- Si in Fd-3m, V on Si's site at the 90° Shockley partial, Burgers vector 1/6⟨112⟩, line along ⟨110⟩, glide plane (111), core structure: glide set, with the double-period reconstruction, one defect per 15.4 Å of line: HSE06 on r2SCAN geometries (remark: the same calculation in r2SCAN missed its lab check) binding energy to the dislocation in charge state -1 (positive = attractive) 0.99 eV, binding energy to the dislocation in charge state 0 (positive = attractive) 1.06 eV